Computed values

According to r2SCAN+rVV10//rev-vdW-DF2, bond cleavage in Ta(NH)Br2* yielding Ta(NH)Br* + Br* on ε-TaN(10-11) terminated by N atoms (remark: the same calculation in rev-vdW-DF2 missed its lab check; the saddle is mainly another motion than the bond's breaking) has a forward activation barrier from the adsorbed reactant of 0.54 eV.
At the RPBE//rev-vdW-DF2 level, the surface reaction CC(CF3)O_ads → CF3CO_ads + C_ads over Ir(211) shows a forward activation barrier from the adsorbed reactant of 0.87 eV.
According to RPBE//rev-vdW-DF2, the reaction Ru(Me-amd)2(CO)* → Ru(Me-amd)(CO)* + Me-amd* on Al-terminated RuAl(100) (Me-amd: N,N'-dimethylacetamidinate) (remark: the barrier may be too low, as DFT didn't follow the whole path) has a forward activation barrier from the adsorbed reactant of 0.26 eV.
At the RPBE//rev-vdW-DF2 level, the reaction cyclo[CH2CH2CH2CH2CH2CH]* → cyclo[CH2CH2CH2CH2CHCH]* + H* on Al-terminated γ-TiAl(110) shows a forward activation barrier from the adsorbed reactant of 1.32 eV.
At the optB88-vdW//rev-vdW-DF2 level, cleavage of CH3N(C)CHCHN(CH2)CH2* into CH2N(CH2)CHCH* and CH3NC* on δ-Ni2Si(100) terminated by Ni (axis convention b < a < c) (remark: the same calculation in rev-vdW-DF2 missed its lab check) shows a forward activation barrier from the adsorbed reactant of 1.20 eV.
According to optB88-vdW//rev-vdW-DF2, CH2OH(ads) → HCHO(ads) + H(ads) on the Rh(211) surface (remark: the same calculation in rev-vdW-DF2 missed its lab check) has a forward activation barrier from the adsorbed reactant of 0.61 eV.
According to r2SCAN+rVV10//rev-vdW-DF2, the reaction cyclo[C(CH2CH3)CH2CHCHCHCH]* → PhEt* + H* on Mo(321) (PhEt: ethylbenzene) (remark: the same calculation in rev-vdW-DF2 missed its lab check) has a forward activation barrier from the adsorbed reactant of 0.29 eV.
At the rev-vdW-DF2 level, the reaction cyclo[CHCHCHCHCHCHCHCH]* → CHCHCHCHCHCHCHCH* on Cu(111) (remark: this method missed its lab check; only an estimate, as no saddle converged) shows a forward activation barrier from the adsorbed reactant of 2.09 eV and a transition-state energy referenced to the vapour-phase reactant of 0.28 eV.